Calculated properties

Crystal; Symmetry; Method; Remark; Formation energy [eV per atom]
Br3 H4 N1 Ni1; P63; r2SCAN; -; -0.68
Ca5 Sc3; Cmmm; PBEsol; -; 0.26
Pb2 Sn1 Te4 Zn1; R-3m; HSE06; doubtful: it includes the strain energy of another functional's geometry; -0.34
Al1 Ga5 P4 Sb2; P3m1; MS1; -; -0.30